SiO2(101) (α-cristobalite, 4.9 single silanols/nm²), band of the symmetric C-H stretch of CH3 bonded to In (2 modes per cell) at the reacting site after the step Hf-O-H* + InMe3 → Hf-O-InMe2* + CH4 (earlier: HfCl4 binds at O-H and loses Cl as HCl, then H2O replaces the grafted group's Cl with OH, releasing HCl (three times)), cell area 1.6 nm²
functional: r2SCAN+rVV10
remark: not checked against measurements; the product may have lower forms
IR band intensity per simulation cell (electric field along the surface normal): 10 km/mol